RhNdSi [I41md] was studied in DFT-r2SCAN, where its crystal density equals 7.29 g/cm^3, its ΔE vs. competing phases equals 33 meV per atom and its D(EF) equals 0.53 per eV per atom. LiBiSe2 [I41/amd] was studied in DFT-HSE06, where its theoretical electronic band gap equals 0.8 eV.